Simulation summary

Experiment gives GeAs (tetragonal high-pressure phase (distorted NaCl), quenched, I4mm) a density of 6.1 g/cm³ (X-ray density). Within r2SCAN, GeAs [R3m] is found to have a density of 5.28 g/cm³, an energy above competing phases of 99 meV/atom, a cohesive energy of 3.34 eV/atom and a states at Fermi level of 0.20 per eV per atom. SrThCu2Ge2N2 [P4mm] was studied in PBEsol, where its density equals 8.12 g/cm³ and its states at Fermi level equals 0.21 per eV per atom. Within r2SCAN, Hg₂Ta₂O₇ [P3₁21] is found to have a density of 10.07 g/cm³, an energy above competing phases of 40 meV/atom and a cohesive energy of 5.45 eV/atom. Within r2SCAN, KGdH₄ [Pnma] is found to have a density of 4.05 g/cm³ and a cohesive energy of 2.90 eV/atom.